{"formula": "decomposition of adsorbed SiHCl3 to adsorbed SiCl3 and adsorbed H on silicon-terminated tetragonal MoSi2(112) with 16.9 extra silicon atoms preadsorbed per square nanometer", "case": "1.24 nm² cell", "xc": "harmonic transition-state theory on optB88-vdW//rev-vdW-DF2", "remark": "the same calculation in rev-vdW-DF2 missed its lab check on clean surfaces' barriers; the surface itself rearranges; the layer rearranges into a lower form than its reference; the layer has a lower arrangement that the search missed; counts from the reactant's rearranged layer; may be too fast, as any rise to the separated fragments isn't counted", "base-10 logarithm of the forward reaction rate constant in s⁻¹ at 200 °C": 9.2, "base-10 logarithm of the forward reaction rate constant in s⁻¹ at 300 °C": 9.8, "base-10 logarithm of the forward reaction rate constant in s⁻¹ at 400 °C": 10.2}
{"formula": "Ta3N5", "sg": "Cmcm", "case": "Mn on Ta's site, on the 8f site with 6 N neighbours at a mean 2.09 Å, with chemical potentials relative to the elements of -0.44 eV for Mn and -1.68 eV for Ta", "xc": "r2SCAN with HSE06 band edges", "remark": "not checked against measurements", "E_form at the VBM (q = +2) [eV]": 2.96, "E_form at the VBM (q = +1) [eV]": 2.92}
{"formula": "amorphous GaZnO_x (Ga/Zn = 2/1)", "case": "O atom (neighbours Ga at 1.86 Å (which has 4 O), Ga at 1.89 Å (4 O), Ga at 1.90 Å (4 O)), defect-free, quenched sample 8, 1 eV broadening, energy scale calibrated to ZnO's measured peak", "xc": "LAK with a full core hole on r2SCAN geometries", "remark": "not checked against measurements; a learned potential made the glass", "O K-edge absorption cross section at the 1st of 3 peaks [Mb]": 1.03, "O K-edge absorption cross section at the 2nd of 3 peaks [Mb]": 1.25, "O K-edge XANES peak cross-section (peak 3 of 3) [Mb]": 0.40}
{"formula": "GaF3(01-12), fivefold site", "case": "reaction Ga* + 3 F* + SiBr4(g) → Ga vacancy + GaF2Br(g) + SiFBr3(g) at a top Ga atom (originally bonded to 5 F), 2.01 nm² cell", "xc": "r2SCAN+rVV10", "remark": "this method missed its lab check on which materials etch", "ΔE_overall per atom removed [eV]": 3.64}